DFT results

compound, space group, functional, E_form [eV per atom]
SrCaAu2Zn, Imm2, r2SCAN, -0.66